First-principles data

According to hybrid DFT (HSE06), AlB3As4 in P-43m, No. 215 (-1.5% biaxial strain in the (001) plane) has a calculated Eg of 1.4 eV.
According to DFT (r2SCAN), Pb2SbCl in P3m1, No. 156 has an electron effective mass m* of 0.36 mₑ.